Calculated properties

PbAs2Te4 (P2_1/m), carriers: holes, per-atom: 0.05 by DFT (r2SCAN) => superconducting T_c at 0.05 holes/atom (r2SCAN) 1.6 K, r2SCAN superconducting transition temperature from anisotropic theory with 0.05 holes per atom 1.7 K, electron-phonon coupling strength calculated with r2SCAN at a hole concentration of 0.05 per atom 0.59, r2SCAN logarithmically averaged phonon energy ħω_log at a doping of 0.05 holes per atom 7.1 meV
AgScSe2 (R3m), carriers: holes, per-atom: 0.05 by DFT (r2SCAN) => superconducting T_c at 0.05 holes/atom (r2SCAN) 0.0 K, r2SCAN superconducting transition temperature from anisotropic theory with 0.05 holes per atom 0.0 K, electron-phonon coupling strength calculated with r2SCAN at a hole concentration of 0.05 per atom 0.27, r2SCAN logarithmically averaged phonon energy ħω_log at a doping of 0.05 holes per atom 7.9 meV
aluminium antimonide (Pm-3n), carriers: holes, per-atom: 0.05 by DFT (r2SCAN) (remark: the doped crystal may be unstable) => superconducting T_c at 0.05 holes/atom (r2SCAN) 3.9 K, r2SCAN superconducting transition temperature from anisotropic theory with 0.05 holes per atom 4.5 K, electron-phonon coupling strength calculated with r2SCAN at a hole concentration of 0.05 per atom 0.69, r2SCAN logarithmically averaged phonon energy ħω_log at a doping of 0.05 holes per atom 11.9 meV